[DFT-PBEsol] HoLiSe2 (R-3m, no. 166): maximum spin magnetic moment on a single atom = 3.693 μ_B
[PET-OMat-S+D3(BJ) (machine-learned potential)] AsSI (Pnma, no. 62), biaxially strained by +1% in the (001) plane: volume per atom = 26.9 Å^3/atom